Computed values

Q: What does LDA give for Ga₃SbN₃As (space group P3m1) (remark: without LO-TO splitting)?
A: The highest zone-center phonon is 718 cm⁻¹.

Task: estimate the r2SCAN result for InAl₅As₃P₃ (space group P3m1) (-1% equibiaxial strain in (0001)) (remark: without LO-TO splitting).
Answer: highest zone-center phonon 468 cm⁻¹

Q: What does BEEF-vdW give for GaB2P2Sb (space group P3m1) (remark: without LO-TO splitting)?
A: The highest zone-center phonon is 701 cm⁻¹.

Task: estimate the PBEsol result for ordered K₃CuI₀.₅Br₁.₅ (space group C2) (remark: without LO-TO splitting).
Answer: highest zone-center phonon 134 cm⁻¹